Si-substituted Pca2₁ ZrO2, 6.25% of cation sites, coherently strained (111) film, 0% biaxial, disorder represented by one Zr30Si2O64 quasirandom cell, single ferroelectric domain, 1-axis long, 3-axis parallel to the fluorite-referenced polarization by DFT (PBEsol) (remark: not checked against measurements) -> elastic modulus C44 72 GPa, elastic modulus C55 36 GPa, elastic modulus C66 86 GPa
Si-doped polar orthorhombic (Pca2_1) HfO2 with Si on 6.25% of the cation sites and uncompensated vacancies on 3.12% of the O sites, stress-free, one Hf30Si2O62 SQS, monodomain, 1 = long axis, 3 = polarization direction with fluorite as the nonpolar reference by DFT (PBEsol) (remark: not checked against measurements) -> elastic modulus C44 88 GPa, elastic modulus C55 74 GPa, elastic modulus C66 112 GPa
polar orthorhombic (Pca21) ZrO2 with Al on 3.12% of the cation sites, Ga on 3.12% of the cation sites and compensating vacancies on 1.56% of the O sites, stress-free, one quasi-random Zr30AlGaO63 cell, single domain, axis 1 the long one and 3 along the polarization as counted from fluorite by DFT (r2SCAN) (remark: not checked against measurements) -> elastic modulus C44 67 GPa, elastic modulus C55 51 GPa, elastic modulus C66 87 GPa
Pca2₁ Hf0.5Zr0.5O2 with 3.12% Ba on cation sites, compensated by vacancies on 1.56% of O sites, coherently strained (111) film, +1% biaxial, disorder represented by one Zr16Hf15BaO63 quasirandom cell, single ferroelectric domain, 1-axis long, 3-axis parallel to the fluorite-referenced polarization by DFT (LDA) (remark: not checked against measurements) -> elastic modulus C44 86 GPa, elastic modulus C55 84 GPa, elastic modulus C66 116 GPa
polar orthorhombic (Pca21) Hf0.5Zr0.5O2 with Ca on 6.25% of the cation sites and compensating vacancies on 3.12% of the O sites, (111) film at 0% biaxial strain, one quasi-random Hf15Zr15Ca2O62 cell, single domain, axis 1 the long one and 3 along the polarization as counted from fluorite by r²SCAN+rVV10 (remark: not checked against measurements) -> elastic modulus C44 84 GPa, elastic modulus C55 77 GPa, elastic modulus C66 108 GPa
Pca2₁ HfO2 with 3.12% Ca on cation sites, compensated by vacancies on 1.56% of O sites, coherently strained (111) film, -2% biaxial, disorder represented by one Hf31CaO63 quasirandom cell, single ferroelectric domain, 1-axis long, 3-axis parallel to the fluorite-referenced polarization by DFT (r2SCAN) (remark: not checked against measurements) -> elastic modulus C44 94 GPa, elastic modulus C55 92 GPa, elastic modulus C66 132 GPa
polar o-phase of ZrO2 (Pca2₁), biaxially strained (-1%) (111) film, monodomain state, direction 1 the long axis and direction 3 the polar axis, with P measured from fluorite by r²SCAN+rVV10 (remark: not checked against measurements) -> elastic modulus C44 90 GPa, elastic modulus C55 96 GPa, elastic modulus C66 133 GPa
Te-substituted Pca2₁ Hf0.5Zr0.5O2, 3.12% of cation sites, stress-free, one Zr16Hf15TeO64 SQS, monodomain, 1 = long axis, 3 = polarization direction with fluorite as the nonpolar reference by r²SCAN+rVV10 (remark: not checked against measurements) -> elastic modulus C44 93 GPa, elastic modulus C55 94 GPa, elastic modulus C66 129 GPa
polar orthorhombic ZrO2 (space group Pca2_1) with 6.25% of the cations replaced by In and 6.25% by Nb, stress-free, one Zr28In2Nb2O64 SQS, monodomain, 1 = long axis, 3 = polarization direction with fluorite as the nonpolar reference by DFT (LDA) (remark: not checked against measurements) -> elastic modulus C44 84 GPa, elastic modulus C55 88 GPa, elastic modulus C66 125 GPa
Ge-substituted Pca2₁ Hf0.25Zr0.75O2, 3.12% of cation sites, stress-free, one Zr24Hf7GeO64 SQS, monodomain, 1 = long axis, 3 = polarization direction with fluorite as the nonpolar reference by DFT (LDA) (remark: not checked against measurements) -> elastic modulus C44 85 GPa, elastic modulus C55 88 GPa, elastic modulus C66 126 GPa
Pca2₁ ZrO2 with 6.25% In on cation sites, compensated by vacancies on 1.56% of O sites, coherently strained (111) film, +2% biaxial, disorder represented by one Zr30In2O63 quasirandom cell, single ferroelectric domain, 1-axis long, 3-axis parallel to the fluorite-referenced polarization by r²SCAN+rVV10 (remark: not checked against measurements) -> elastic modulus C44 75 GPa, elastic modulus C55 55 GPa, elastic modulus C66 93 GPa
polar o-Hf0.5Zr0.5O2 co-doped with cation-site V (6.25%) and anion-site N (3.12%), stress-free, one Hf15Zr15V2O62N2 SQS, monodomain, 1 = long axis, 3 = polarization direction with fluorite as the nonpolar reference by r²SCAN+rVV10 (remark: not checked against measurements) -> elastic modulus C44 86 GPa, elastic modulus C55 78 GPa, elastic modulus C66 119 GPa
polar orthorhombic Hf0.5Zr0.5O2 (space group Pca2_1) with 3.12% of the cations replaced by Ga and 3.12% by Ta, stress-free, one Hf15Zr15GaTaO64 SQS, monodomain, 1 = long axis, 3 = polarization direction with fluorite as the nonpolar reference by r²SCAN+rVV10 (remark: not checked against measurements) -> elastic modulus C44 88 GPa, elastic modulus C55 89 GPa, elastic modulus C66 127 GPa
polar orthorhombic HfO2 (space group Pca2_1) with 6.25% of the cations replaced by Al and 6.25% by V, stress-free, one Hf28Al2V2O64 SQS, monodomain, 1 = long axis, 3 = polarization direction with fluorite as the nonpolar reference by r²SCAN+rVV10 (remark: not checked against measurements) -> elastic modulus C44 82 GPa, elastic modulus C55 42 GPa, elastic modulus C66 90 GPa
Pca2₁ ZrO2 with 12.5% Y on cation sites, compensated by vacancies on 3.12% of O sites, coherently strained (001) film, +2% biaxial, disorder represented by one Zr28Y4O62 quasirandom cell, single ferroelectric domain, 1-axis long, 3-axis parallel to the fluorite-referenced polarization by DFT (r2SCAN) (remark: not checked against measurements; a more distorted form of the stress-free polar phase is lower) -> elastic modulus C44 68 GPa, elastic modulus C55 48 GPa, elastic modulus C66 79 GPa
Pca2₁ Hf0.5Zr0.5O2 with 9.38% Mg on cation sites, compensated by vacancies on 4.69% of O sites, stress-free, one Zr15Hf14Mg3O61 SQS, monodomain, 1 = long axis, 3 = polarization direction with fluorite as the nonpolar reference by hybrid DFT (HSE06) (remark: not checked against measurements) -> elastic modulus C44 64 GPa, elastic modulus C55 56 GPa, elastic modulus C66 84 GPa
Pca2₁ HfO2 with 6.25% Y on cation sites, compensated by vacancies on 1.56% of O sites, coherently strained (001) film, -1% biaxial, disorder represented by one Hf30Y2O63 quasirandom cell, single ferroelectric domain, 1-axis long, 3-axis parallel to the fluorite-referenced polarization by DFT (r2SCAN) (remark: not checked against measurements) -> elastic modulus C44 92 GPa, elastic modulus C55 88 GPa, elastic modulus C66 130 GPa
polar orthorhombic (Pca21) Hf0.5Zr0.5O2 with Ge on 6.25% of the cation sites, (111) film at -1% biaxial strain, one quasi-random Hf15Zr15Ge2O64 cell, single domain, axis 1 the long one and 3 along the polarization as counted from fluorite by r²SCAN+rVV10 (remark: not checked against measurements) -> elastic modulus C44 86 GPa, elastic modulus C55 75 GPa, elastic modulus C66 118 GPa
polar orthorhombic (Pca21) ZrO2 with Sc on 6.25% of the cation sites and compensating vacancies on 1.56% of the O sites, (001) film at +1% biaxial strain, one quasi-random Zr30Sc2O63 cell, single domain, axis 1 the long one and 3 along the polarization as counted from fluorite by DFT (PBEsol) (remark: not checked against measurements) -> elastic modulus C44 74 GPa, elastic modulus C55 70 GPa, elastic modulus C66 100 GPa
polar orthorhombic HfO2 (space group Pca2_1) with 3.12% of the cations replaced by In and 3.12% by Nb, stress-free, one Hf30InNbO64 SQS, monodomain, 1 = long axis, 3 = polarization direction with fluorite as the nonpolar reference by DFT (r2SCAN) (remark: not checked against measurements) -> elastic modulus C44 95 GPa, elastic modulus C55 90 GPa, elastic modulus C66 133 GPa
polar orthorhombic ZrO2 (space group Pca2_1) with 12.5% of the cations replaced by Y and 12.5% by Ta, stress-free, one Zr24Y4Ta4O64 SQS, monodomain, 1 = long axis, 3 = polarization direction with fluorite as the nonpolar reference by r²SCAN+rVV10 (remark: not checked against measurements) -> elastic modulus C44 84 GPa, elastic modulus C55 82 GPa, elastic modulus C66 120 GPa
polar o-Hf0.5Zr0.5O2 co-doped with cation-site Ta (6.25%) and anion-site N (3.12%), stress-free, one Hf15Zr15Ta2O62N2 SQS, monodomain, 1 = long axis, 3 = polarization direction with fluorite as the nonpolar reference by r²SCAN+rVV10 (remark: not checked against measurements) -> elastic modulus C44 92 GPa, elastic modulus C55 94 GPa, elastic modulus C66 133 GPa
charge-compensated Al/Ce co-doped polar orthorhombic Hf0.5Zr0.5O2 (Pca2_1) with Al on 12.5% and Ce on 6.25% of cation sites and vacancies on 3.12% of O sites, stress-free, one Hf13Zr13Al4Ce2O62 SQS, monodomain, 1 = long axis, 3 = polarization direction with fluorite as the nonpolar reference by DFT (LDA) (remark: not checked against measurements) -> elastic modulus C44 68 GPa, elastic modulus C55 60 GPa, elastic modulus C66 92 GPa
polar orthorhombic Hf0.5Zr0.5O2 (space group Pca2_1) with 12.5% of the cations replaced by Sc and 12.5% by Ta, stress-free, one Hf12Zr12Sc4Ta4O64 SQS, monodomain, 1 = long axis, 3 = polarization direction with fluorite as the nonpolar reference by DFT (LDA) (remark: not checked against measurements) -> elastic modulus C44 90 GPa, elastic modulus C55 95 GPa, elastic modulus C66 135 GPa